According to revPBE, the (111) surface plane of cubic potassium hexachloromolybdate(IV) (K2MoCl6) in No. 225 (22.5 Å thin film) (remark: doubtful: it includes the strain energy of another functional's geometry) has a surface energy of 0.02 J/m2.